Calculated properties

crystal; system; method; remark; result
polycrystalline fcc Ag interconnect line with no liner; 2:1 depth:width trench, 295 K, diffuse surface scattering, grain length = wire width; r2SCAN + a Boltzmann-Landauer line model; "not checked against measurements; some of the line model's inputs missed their lab checks"; "resistivity from phonon scattering 1.73 μΩ cm; resistivity added by wall scattering (10 nm wide trench) 6.18 μΩ cm; resistivity added by wall scattering (20 nm wide trench) 3.09 μΩ cm"
a polycrystalline CsCl-type RuAl interconnect line with no liner; trench twice as deep as wide, 295 K, diffuse walls, grains as long as the conductor is wide; r2SCAN + a Boltzmann-Landauer line model; "not checked against measurements; some of the line model's inputs missed their lab checks"; "resistivity from phonon scattering 6.68 μΩ cm; resistivity added by wall scattering (10 nm wide trench) 4.14 μΩ cm; resistivity added by wall scattering (20 nm wide trench) 1.97 μΩ cm"
polycrystalline fcc Ir interconnect line with no liner; 2:1 depth:width trench, 295 K, diffuse surface scattering, grain length = wire width; r2SCAN + a Boltzmann-Landauer line model; "not checked against measurements; some of the line model's inputs missed their lab checks; the functionals differ widely on the bulk resistivity"; "resistivity from phonon scattering 4.66 μΩ cm; resistivity added by wall scattering (10 nm wide trench) 2.63 μΩ cm; resistivity added by wall scattering (20 nm wide trench) 1.25 μΩ cm; resistivity added by grain-boundary scattering (10 nm wide trench) 6.11 μΩ cm; resistivity added by grain-boundary scattering (20 nm wide trench) 3.05 μΩ cm"